- gas-phase reaction MoF2Cl3 → MoFCl3 + F: ωB97M-V//PBE0-D3(BJ) enthalpy of bond dissociation at 298 K 333.1 kJ mol⁻¹, reaction free energy at 298 K and 1 bar 289 kJ mol⁻¹, reaction free energy at 500 K and 1 bar 260 kJ mol⁻¹, reaction free energy at 700 K and 1 bar 232 kJ mol⁻¹
- silanol-terminated alpha-quartz SiO2 (0001) surface, 9.7 OH nm⁻², all geminal, etch step (*O)2SiF(OH) + HF(g) → (*O)SiF2(OH) + *OH (HF breaking the Si-O back bond), 1.44 nm² cell: r²SCAN+rVV10 net Bader charge on the reacting O atom at the saddle point -1.57 e, net Bader charge on the reacting Si atom at the saddle point 3.36 e, net Bader charge on the reacting F atom at the saddle point -0.81 e, net Bader charge on the reacting H atom at the saddle point 0.67 e